## Sr3Bi2Te2S4 [R-3m]
r2SCAN+rVV10 results
B0: 38 GPa

## Sr2MnSnO6 [P4/mmm]
r2SCAN+U results
Mn-projected spin moment magnitude from a calculation with spin-orbit coupling: 2.57 Bohr magnetons